DFT results

MS2 run on MoWN2 (space group P-6, no. 174), on the lattice of ZrWN2 finished: density of electronic states g(E) within roughly 0.4 eV on either side of the Fermi level = 0.872 states/eV per atom
WC run on ZrTa7C8 (space group I4/mmm), +2.4% biaxial strain in the (001) plane finished: density of electronic states g(E) within roughly 0.4 eV on either side of the Fermi level = 0.304 states/eV per atom
r2SCAN run on CoNi3Si8 (space group Pmmm, no. 47), -2% biaxial strain in the (001) plane finished: density of electronic states g(E) within roughly 0.4 eV on either side of the Fermi level = 0.138 states/eV per atom, E_strained − E_unstrained = 12.24 meV atom⁻¹, mean biaxial stress (tension positive) = -8.087 GPa
r2SCAN+rVV10 run on WMo2ReSe8 (space group Pmm2), +2% biaxial strain in the (010) plane finished: density of electronic states g(E) within roughly 0.4 eV on either side of the Fermi level = 0.230 states/eV per atom